{"formula": "(11-20) RbKGeF₆ surface", "sg": "P3m1", "case": "5.9 Å film", "xc": "DFT (PBE)", "mean nearest-neighbour distance [Å]": 2.014, "film thickness (nucleus to nucleus) [Å]": 4.969, "minimum nearest-neighbour distance [Å]": 1.796}
{"formula": "Ti₃WTe₆S₂", "case": "two-dimensional (2D) nanosheet", "xc": "DFT (PBEsol)", "mean nearest-neighbour distance [Å]": 2.552, "separation of the outermost nuclei along the surface normal [Å]": 3.821, "lattice parameter a [Å]": 6.905, "length of lattice vector b [Å]": 12.19, "average bond length from W to its 6 closest atoms [Å]": 2.675, "average bond length from Ti to its 6 closest atoms [Å]": 2.670}